DFT results

Within vdW-DF3-opt2, Ir3Rh5Sn4 (Pm) (remark: doubtful: it includes the strain energy of another functional's geometry) is found to have a formation energy of -0.20 eV per atom.